Calculated properties

With DFT-HSE06, we obtain for MgInSc2Ni [Cmcm] (remark: doubtful: the cell and its end members may not have kept one structure) an E_mix (ref. Mg2Sc2Ni and In2Sc2Ni, both I4/mmm) of -89.92 meV atom⁻¹.